- Al7BN8 [Cm], Li in an interstitial position (Li_i), ordered alloy: r2SCAN meta-GGA net atomic charge of Li from Bader analysis, defect charge state +1 0.84 e, net atomic charge of Li from Bader analysis, defect charge state 0 0.85 e
- InAl7N8 [Cm], Li substituting for Al (Li_Al), ordered compound, not a random alloy, Wyckoff site 2a, 4 × N at d_avg = 1.91 Å: r2SCAN meta-GGA (remark: this charge state isn't settled) net atomic charge of Li from Bader analysis, defect charge state +4 0.88 e, net atomic charge of Li from Bader analysis, defect charge state +3 0.87 e, net atomic charge of Li from Bader analysis, defect charge state +2 0.87 e, net atomic charge of Li from Bader analysis, defect charge state -2 0.87 e